Calculated properties

Q: What does GLLB-SC give for Li2NbBiO6 (space group R3)?
A: The hole effective mass (harmonic mean over directions) is 2.170 m_0.

Q: What does DFT (PBEsol) give for ordered Mg0.2Zn0.8O (space group C2/m) (-0.5% equibiaxial strain in (001)) (remark: doubtful)?
A: The hole effective mass (harmonic mean over directions) is 0.872 m_0.

Q: What does PBE+D3(BJ) give for InGa3S4 (space group P3m1)?
A: The hole effective mass (harmonic mean over directions) is 0.379 m_0.

Q: What does WC give for akimotoite (MgSiO3) (space group R-3) (remark: doubtful)?
A: The hole effective mass (harmonic mean over directions) is 2.192 m_0.

Q: What does DFT (PBEsol) give for ordered Sc2Hf0.5Zr0.5O5 (space group Amm2) (-1.5% equibiaxial strain in (001)) (remark: doubtful: the differences between the cells may be largely numerical noise or rounding)?
A: The hole effective mass (harmonic mean over directions) is 1.605 m_0.

Q: What does BLYP+U give for ordered SrHf0.5Ti0.5O3 (space group Amm2) (biaxially strained by +3% in the (001) plane, cell otherwise fixed) (remark: doubtful)?
A: The hole effective mass (harmonic mean over directions) is 1.645 m_0.

Q: What does DFT (LDA) give for SnHf3O8 (space group P3m1) (biaxially strained by +1.5% in the (0001) plane, cell otherwise fixed)?
A: The hole effective mass (harmonic mean over directions) is 1.701 m_0, the strain energy is 7.236 meV per atom and the ⟨σ∥⟩ (tension positive) is 2.791 GPa.

Task: estimate the GFN1-xTB (tight binding) result for SnSi5Ge6 (space group C2) (+2% uniaxial deformation along [010]).
Answer: hole effective mass (harmonic mean over directions) 0.167 m_0, strain energy 2.158 meV per atom and applied uniaxial stress (σ > 0 for tension) 1.484 GPa

Q: What does DFT (LDA) give for Sr3ZrHfTiO9 (space group Amm2) (at 20 GPa)?
A: The hole effective mass (harmonic mean over directions) is 1.289 m_0.

Task: estimate the vdW-DF-cx result for Ba2S3 (space group I4_1md) (+1.5% uniaxial deformation along [001]).
Answer: hole effective mass (harmonic mean over directions) 1.279 m_0, strain energy 1.166 meV per atom and applied uniaxial stress (σ > 0 for tension) 0.893 GPa

Task: estimate the DFT (PBE) result for Ba2TiSnO6 (space group P4/mmm) (remark: doubtful).
Answer: hole effective mass (harmonic mean over directions) 1.305 m_0

Q: What does RPBE give for Hf3GeSi2N8 (space group Pm)?
A: The hole effective mass (harmonic mean over directions) is 1.585 m_0.

Task: estimate the DFT (PBE) result for Ca2NF (space group P-3m1) (remark: doubtful).
Answer: hole effective mass (harmonic mean over directions) 1.338 m_0

Task: estimate the DFT (PBEsol) result for ordered AlP0.8As0.2 (space group Imm2) (-3% uniaxial deformation along [100]).
Answer: hole effective mass (harmonic mean over directions) 0.407 m_0, strain energy 7.461 meV per atom and applied uniaxial stress (σ > 0 for tension) -3.810 GPa

Task: estimate the DFT (PBE) result for KLaSn2O6 (space group P4/mmm) (+0.5% equibiaxial strain in (001)) (remark: doubtful).
Answer: hole effective mass (harmonic mean over directions) 1.978 m_0

Q: What does AM05 give for ScPS4 (space group I-4)?
A: The hole effective mass (harmonic mean over directions) is 1.589 m_0.